bare (100) face of MgO, surface Mg atom (bonded to 5 O, and to O of the adsorbate; level with the adsorbate-free surface's top heavy atom) beside intact adsorbed H2O, 0.71 nm⁻² coverage by HSE06 ΔSCF on r²SCAN+rVV10 geometries -> Mg 2p3/2 binding energy shift relative to the substrate peak 0.65 eV